r2SCAN run on Hf4Ni3P8 in P-4m2, tetragonal finished: elastic constant (C11) = 266 GPa, elastic constant (C12) = 95.8 GPa, elastic constant (C13) = 125 GPa, elastic constant (C33) = 236 GPa, elastic constant (C44) = 91.0 GPa, elastic constant (C66) = 92.2 GPa
r2SCAN run on SrNi2In in R-3m, rhombohedral finished: quadrupole coupling size (Ni) = 12.1 MHz, highest NQR line (Ni) = 6.03 MHz, field gradient Vzz (In) = 23.1 ×10²¹ V/m², field gradient's asymmetry (In) = 0.00, quadrupole coupling size (In) = 432 MHz, highest NQR line (In) = 71.9 MHz
r2SCAN run on MnNi14As in P4/mmm, tetragonal finished: net moment = 0.78 μB/atom
r2SCAN run on MgPt3Ga2 in P6/mmm, hexagonal finished: states at the Fermi level = 0.23 per eV per atom